Computed values

## Ba1 Cr1 F8 In2 in P-1
r2SCAN+U results
effective density of states at the valence band edge at 300 K: 5.3e+20 per cm³
separation of the two highest valence bands in the VBM spin channel: 0.18 eV
energy spacing ΔE between the α- and β-spin valence-band tops: 0.48 eV